Simulation summary

Formula & Space group & Case & Theory & Remark & Surface energy σ [J/m2] \\
\hline
Ta2O5 & Pmmn, No. 59 & (010) surface, film thickness 19.7 Å & LAK & doubtful: it includes the strain energy of another functional's geometry & 0.83 \\